Q: What does optB88-vdW//rev-vdW-DF2 give for MoO₂I₂ on the (110) surface of molybdenum precovered with 5.3 iodine atoms per nm² (in-plane cell area 1.12 nm²) (remark: the same calculation in rev-vdW-DF2 missed its lab check on clean surfaces; the layer rearranges into a higher form than its reference, and a lower one may exist; it may split as it lands)?
A: The ΔΔE_ads vs. clean surface (positive = weaker binding) is 2.98 eV.

Task: estimate the rev-vdW-DF2 result for HCO on PF₃/Ru(0001) at a precoverage of 2.9 PF₃/nm² (in-plane cell area 1.02 nm²) (remark: this method missed its lab check on clean surfaces; an adsorbed state may be short-lived).
Answer: ΔΔE_ads vs. clean surface (positive = weaker binding) 0.00 eV